Q: What does LDA give for Sc3PtNi2 [P4/mmm, no. 123]?
A: The formation energy from the elements is -0.76 eV/atom.

Q: What does r2SCAN give for BAlAs2 [P3m1, no. 156]?
A: The calculated E_g (direct) is 0.330 eV.